Simulation summary

Formula & Space group & Functional & Shear modulus [GPa] & Young's modulus [GPa] \\
\hline
Mg7Ag2 & P-3m1 & r²SCAN & 21 & 56 \\
InNb3O9 & P21/m & r2SCAN+rVV10 & 42 & 116 \\